Computed values

In2SeS (P63mc), neutral S interstitial, 48-atom cell by HSE06+D3(BJ) -> theoretical largest energy gap near the Fermi level 1.449 eV, theoretical energy of the lowest unoccupied state relative to the highest occupied state 1.449 eV
Al2B5N5As2 (R3m), P at the N position (site 4 of 5), 20% P doping by vdW-DF-cx -> density of states N(E) averaged over approximately EF ± 0.4 eV 0.090 states/eV per atom
Ta5HfC6 (P4/mmm), neutral Hf on the Ta site (site 2 of 3), periodic cell with 48 atoms by PBEsol -> density of states N(E) averaged over approximately EF ± 0.4 eV 0.291 states/eV per atom
Cu2LaP2 (I4/mmm), (100) surface, 11.6-Å-thick slab by PBEsol -> electron work function 4.05 eV
CoSb2-type IrN2, Sr at the Ir position, 1-in-12 replacement by HSE06 (remark: doubtful: it includes the strain energy of another functional's geometry) -> substitutional energy 2.81 eV
Pt2NbSe3Te3 (Cm) by r²SCAN+rVV10 -> E_f -0.43 eV per atom
AuRhZr (I4mm), Cu at the Rh position, 1-in-9 replacement by HSE03 -> density of states N(E) averaged over approximately EF ± 0.4 eV 0.401 states/eV per atom
Mo2NbTaS8 (Pmm2), Bi at the Nb position, 1-in-4 replacement by HSEsol -> density of states N(E) averaged over approximately EF ± 0.4 eV 0.155 states/eV per atom
SrGeOSe2 (P212121), La at the Sr position, 1-in-8 replacement by r2SCAN -> substitutional energy 0.54 eV
HgK2Te2 (C2/m), (010) surface, 10.6-Å-thick slab by r2SCAN -> electron affinity χ 2.75 eV
Hf5MoSi4 (P4/m) by PET-OMat-S (machine-learned potential) -> bulk modulus 157 GPa
BiCu3S4 (I-42m) by PBEsol -> density of states N(E) averaged over approximately EF ± 0.4 eV 0.575 states/eV per atom
AlGaAu2Ca (I-4m2), (100) surface, 4.1-Å-thick slab by r2SCAN -> electron work function 3.87 eV
Ga2In6TeSe7, neutral In vacancy (site 3 of 6) in a sheet, 32-atom supercell, referenced to the pure elements by AM05 (remark: doubtful: it includes the strain energy of another functional's geometry) -> E_f 2.11 eV
Zn2Fr2Te3 (C2/m), (010) surface, 8.9-Å-thick slab by PBEsol (remark: doubtful: the cells may differ in a second way, such as a distortion that only some of them made, so their differences needn't come from the stated change) -> electron affinity χ 2.67 eV
NbN (P-62m) by r2SCAN -> density of states N(E) averaged over approximately EF ± 0.4 eV 0.140 states/eV per atom
YTi2Co2 (I4/mmm), (100) surface, 12.3 Å film by LDA -> density of states N(E) averaged over approximately EF ± 0.2 eV 1.034 states/eV per atom
Zr5C3Sn2 (C2/m), S substituting for C (site 2 of 2), 1 in 9 by PBEsol -> density of states N(E) averaged over approximately EF ± 0.4 eV 0.370 states/eV per atom
Pd2PtZr (P4/mmm) by r²SCAN-L -> density of states N(E) averaged over approximately EF ± 0.4 eV 0.550 states/eV per atom
AgIrSc2 (P4/mmm), Pb at the Ag position, 1-in-8 replacement by PBEsol -> density of states N(E) averaged over approximately EF ± 0.4 eV 0.605 states/eV per atom
Y6RhZn (C2/m), neutral Rh vacancy, 32-atom cell, from the pure elements by PET-OMat-S (machine-learned potential) -> E_f 2.07 eV
BaIrIn2 (Cmcm), (110) surface, 4.1 Å film by PBEsol -> density of states N(E) averaged over approximately EF ± 0.2 eV 0.548 states/eV per atom
Ba2In5Al3 (P-4m2) by PET-OMAD-S (machine-learned potential) -> second-order elastic constant C44 4.23 GPa, Poisson's ratio (Voigt–Reuss–Hill average) 0.391
HMnNiO3 (Cmc21), Ag at the Mn position, 1-in-4 replacement by PBEsol -> substitutional energy 3.89 eV